Computed values

| crystal | symmetry | theory | imaginary dielectric function ε2 (interband only) at 0.5 eV | imaginary dielectric function ε2 (interband only) at 0.75 eV | imaginary dielectric function ε2 (interband only) at 1 eV | imaginary dielectric function ε2 (interband only) at 1.25 eV | imaginary dielectric function ε2 (interband only) at 1.5 eV | imaginary dielectric function ε2 (interband only) at 2 eV |
|---|---|---|---|---|---|---|---|---|
| AlLaZn3 | Cmme | DFT-r2SCAN | 51 | 42 | 26 | 20 | 18 | 20 |